First-principles data

isolated W adatom on Cu(110) under 1.5% biaxial compressive strain | DFT (PBEsol) (remark: the same calculation in r2SCAN+rVV10 missed its lab check on metal adatoms; the adatom is metastable, as it's lower once it enters or rearranges the surface; the adatom is partly embedded, or the surface buckles under it) | adsorption energy from the free atom (negative if bound): -4.997 eV
single Cu adatom on Al(111) with 0.25 ML Pb substituted into the top layer | r²SCAN+rVV10 (remark: this method missed its lab check on metal adatoms; the adatom is metastable, as it's lower once it enters or rearranges the surface; the added element's arrangement is assumed) | adsorption energy from the free atom (negative if bound): -3.367 eV